Simulation summary

We ran r²SCAN on orthorhombic CaSeO4 (Cmcm, No. 63) and found that its stiffness matrix element C11 is 122 GPa, its stiffness matrix element C12 is 29.9 GPa, its stiffness matrix element C13 is 15.6 GPa, its stiffness matrix element C22 is 119 GPa, its stiffness matrix element C23 is 36.8 GPa and its stiffness matrix element C33 is 152 GPa.

When triclinic Y5GaS9 (yttrium gallium sulfide) (P-1, No. 2) is calculated with r²SCAN+rVV10, the stiffness matrix element C24 is -5.3 GPa, the stiffness matrix element C25 is 1.5 GPa, the stiffness matrix element C26 is 1.1 GPa, the stiffness matrix element C34 is 6.8 GPa, the stiffness matrix element C35 is 2.6 GPa and the stiffness matrix element C36 is -1.0 GPa.

We ran r²SCAN on tetragonal Sc-Zn-Al compound Sc3Zn2Al (P4/mmm, No. 123) and found that its stiffness matrix element C11 is 114 GPa, its stiffness matrix element C12 is 62.8 GPa, its stiffness matrix element C13 is 70.5 GPa, its stiffness matrix element C33 is 105 GPa, its stiffness matrix element C44 is 83.8 GPa and its stiffness matrix element C66 is 81.7 GPa.

We ran r²SCAN+rVV10 on monoclinic ordered SnTe0.25S0.75 (Pm, No. 6) and found that its stiffness matrix element C11 is 36.6 GPa, its stiffness matrix element C12 is 30.2 GPa, its stiffness matrix element C13 is 17.0 GPa, its stiffness matrix element C22 is 76.8 GPa, its stiffness matrix element C23 is 16.0 GPa and its stiffness matrix element C33 is 52.5 GPa.

We ran r²SCAN on HfZrSi2 (Pmn21) and found that its stiffness matrix element C11 is 261 GPa, its stiffness matrix element C12 is 116 GPa, its stiffness matrix element C13 is 78.7 GPa, its stiffness matrix element C22 is 251 GPa, its stiffness matrix element C23 is 82.5 GPa and its stiffness matrix element C33 is 323 GPa.

When tetragonal Ti-Ni-Pt compound TiNiPt2 (P4/mmm, No. 123) is calculated with r²SCAN, the stiffness matrix element C11 is 368 GPa, the stiffness matrix element C12 is 187 GPa, the stiffness matrix element C13 is 180 GPa, the stiffness matrix element C33 is 357 GPa, the stiffness matrix element C44 is 140 GPa and the stiffness matrix element C66 is 161 GPa.

When monoclinic Ir-Ga compound Ir2Ga (C2/m, No. 12) is calculated with r²SCAN, the stiffness matrix element C44 is 133 GPa, the stiffness matrix element C55 is 85.6 GPa, the stiffness matrix element C66 is 118 GPa, the stiffness matrix element C15 is -7.0 GPa, the stiffness matrix element C25 is -18.7 GPa and the stiffness matrix element C35 is 14.8 GPa.

We ran r²SCAN on V3MoRu (C2/m) and found that its stiffness matrix element C44 is 123 GPa, its stiffness matrix element C55 is 134 GPa, its stiffness matrix element C66 is 120 GPa, its stiffness matrix element C15 is 18.6 GPa, its stiffness matrix element C25 is -30.0 GPa and its stiffness matrix element C35 is 11.3 GPa.

We ran r²SCAN+U on triclinic CoNb3(PO4)6 (P1, No. 1) and found that its stiffness matrix element C11 is 132 GPa, its stiffness matrix element C12 is 34.2 GPa, its stiffness matrix element C13 is 52.3 GPa, its stiffness matrix element C22 is 140 GPa, its stiffness matrix element C23 is 51.6 GPa and its stiffness matrix element C33 is 69.0 GPa.

When tetragonal Mg-Zn-Ga-Al compound MgZnGaAl2 (I4mm, No. 107) is calculated with r²SCAN, the stiffness matrix element C11 is 140 GPa, the stiffness matrix element C12 is 45.4 GPa, the stiffness matrix element C13 is 22.4 GPa, the stiffness matrix element C33 is 193 GPa, the stiffness matrix element C44 is 40.9 GPa and the stiffness matrix element C66 is 20.6 GPa.

When orthorhombic Zr-Zn-In compound Zr6ZnIn5 (Cmmm, No. 65) is calculated with r²SCAN, the stiffness matrix element C11 is 143 GPa, the stiffness matrix element C12 is 77.8 GPa, the stiffness matrix element C13 is 83.1 GPa, the stiffness matrix element C22 is 142 GPa, the stiffness matrix element C23 is 83.8 GPa and the stiffness matrix element C33 is 137 GPa.

We ran r²SCAN+rVV10 on monoclinic BaMgGeS4 (P2_1/m, No. 11) and found that its stiffness matrix element C11 is 67.1 GPa, its stiffness matrix element C12 is 15.3 GPa, its stiffness matrix element C13 is 33.1 GPa, its stiffness matrix element C22 is 76.2 GPa, its stiffness matrix element C23 is 11.7 GPa and its stiffness matrix element C33 is 88.3 GPa.

We ran r²SCAN+U on tetragonal Sr3Fe2RuO9 (strontium iron ruthenium oxide) (P4/mmm, No. 123) and found that its stiffness matrix element C11 is 319 GPa, its stiffness matrix element C12 is 99.4 GPa, its stiffness matrix element C13 is 102 GPa, its stiffness matrix element C33 is 229 GPa, its stiffness matrix element C44 is 92.3 GPa and its stiffness matrix element C66 is 99.6 GPa.

When monoclinic NiHfON (P2_1/m, No. 11) is calculated with r²SCAN, the stiffness matrix element C46 is 1.8 GPa.

When orthorhombic Nb-Mo-Ru compound Nb6Mo5Ru (Immm, No. 71) is calculated with r²SCAN, the stiffness matrix element C44 is 71.3 GPa, the stiffness matrix element C55 is 138 GPa and the stiffness matrix element C66 is 72.1 GPa.

When L21 Pd2TiIn is calculated with r²SCAN, the stiffness matrix element C11 is 169 GPa, the stiffness matrix element C12 is 153 GPa and the stiffness matrix element C44 is 66.6 GPa.

When tetragonal HfFe4Ge6 (hafnium iron germanide) (I-42m, No. 121) is calculated with r²SCAN, the stiffness matrix element C11 is 271 GPa, the stiffness matrix element C12 is 34.7 GPa, the stiffness matrix element C13 is 67.2 GPa, the stiffness matrix element C33 is 232 GPa, the stiffness matrix element C44 is 93.1 GPa and the stiffness matrix element C66 is 73.2 GPa.

When La3Mg2Au3In (Amm2) is calculated with r²SCAN, the stiffness matrix element C11 is 91.6 GPa, the stiffness matrix element C12 is 62.0 GPa, the stiffness matrix element C13 is 60.7 GPa, the stiffness matrix element C22 is 91.0 GPa, the stiffness matrix element C23 is 44.4 GPa and the stiffness matrix element C33 is 93.1 GPa.

When monoclinic Sr2B2O5 (P2_1/c, No. 14) is calculated with r²SCAN, the stiffness matrix element C46 is -8.5 GPa.

We ran r²SCAN on monoclinic Ta-Nb-Rh compound Ta4Nb5Rh2 (C2/m, No. 12) and found that its stiffness matrix element C46 is -2.8 GPa.

When ZnBe2Te3 (Cc) is calculated with r²SCAN, the stiffness matrix element C11 is 109 GPa, the stiffness matrix element C12 is 32.6 GPa, the stiffness matrix element C13 is 25.7 GPa, the stiffness matrix element C22 is 110 GPa, the stiffness matrix element C23 is 25.6 GPa and the stiffness matrix element C33 is 114 GPa.

When wolframite-type MgMoO4 is calculated with r²SCAN (remark: elastically unstable), the stiffness matrix element C44 is 52.0 GPa, the stiffness matrix element C55 is 89.3 GPa, the stiffness matrix element C66 is 23.9 GPa, the stiffness matrix element C15 is 10.5 GPa, the stiffness matrix element C25 is -6.6 GPa and the stiffness matrix element C35 is 22.4 GPa.

When MnGa2TeSe3 (P1) is calculated with r²SCAN+rVV10, the stiffness matrix element C45 is -0.6 GPa, the stiffness matrix element C46 is -0.6 GPa and the stiffness matrix element C56 is 1.1 GPa.

We ran r²SCAN+U on monoclinic SrNiSi2O6 (C2/c, No. 15) and found that its stiffness matrix element C11 is 208 GPa, its stiffness matrix element C12 is 93.3 GPa, its stiffness matrix element C13 is 75.1 GPa, its stiffness matrix element C22 is 195 GPa, its stiffness matrix element C23 is 75.5 GPa and its stiffness matrix element C33 is 275 GPa.